{"formula": "Mg6GeO8", "sg": "Fm-3m", "xc": "PBEsol", "GH [GPa]": 104.8, "E_Hill [GPa]": 252.4, "single-crystal elastic constant C11 [GPa]": 256.8, "single-crystal elastic constant C12 [GPa]": 85.08, "single-crystal elastic constant C44 [GPa]": 119.7}
{"formula": "AlVO4", "sg": "F-43m", "case": "biaxially strained by -2% in the (001) plane", "xc": "CHGNet 0.3.0 (machine-learned potential)", "remark": "without LO-TO splitting", "maximum zone-center phonon frequency (no LO-TO splitting) [1/cm]": 953}